Calculated properties

r2SCAN predicts that ZrPd₅Al (P4/mmm, no. 123) has an absorption cross section per unit volume of a small sphere in water from 400 to 700 nm of 8.0 μm²/μm³ and an absorption cross section per unit volume of a small sphere in water from 700 to 1350 nm of 2.5 μm²/μm³.
r2SCAN predicts that LiCoUS₃ (P2₁/m, no. 11) has a formation energy per atom of -1.33 eV per atom.
HSE06 predicts that Ba₂F₅ (Ibam, no. 72) has a theoretical band gap in one spin channel of 9.57 eV.
r2SCAN predicts that La₃Pt₂Au₄ (C2/m, no. 12) has an intraband plasma frequency of 3.59 eV, a root-mean-square Fermi velocity of 4.73 ×10⁵ m/s, an interconnect figure of merit ρλ of 19.4 ×10⁻¹⁶ Ω m², a min. plasma freq. of 3.07 eV, a largest intraband plasma frequency of 4.03 eV and a ρλ product along the best axis of 15.5 ×10⁻¹⁶ Ω m².